DFT results

formula & space group & method & total magnetization from a noncollinear calculation [μB per formula unit] \\
\hline
Fe4Bi2O9 & Pbam, No. 55 & r2SCAN+U, by a search for non-collinear orders & 0.00 \\
LaCrO3 (lanthanum chromite) & Pnma, No. 62 & r2SCAN, by a search for non-collinear orders & 0.00 \\
D019 Mn3Ga & P63/mmc & r2SCAN, by a search for non-collinear orders & 0.00 \\
AlFeSr2O6 & Fm-3m, No. 225 & r2SCAN+U, by a search for non-collinear orders & 0.00 \\
FeMn3 & Pmmm, No. 47 & r2SCAN, by a search for non-collinear orders & 5.58 \\